Simulation summary

HSE06 predicts that a vacancy–sodium defect pair (VO–NaMg) in periclase (magnesium oxide) (charge 0, spin 1/2, about C4v symmetry, nucleus: Na with 5 O at 2.21 to 2.22 Å, part of the defect, 4.27 Å from the atom with the most spin) (remark: the isotropic part lacks core polarization) has a principal ²³Na hyperfine value (smallest in size) of 35.3 MHz, a principal ²³Na hyperfine value (middle in size) of 35.3 MHz and a principal ²³Na hyperfine value (largest in size) of 55.6 MHz.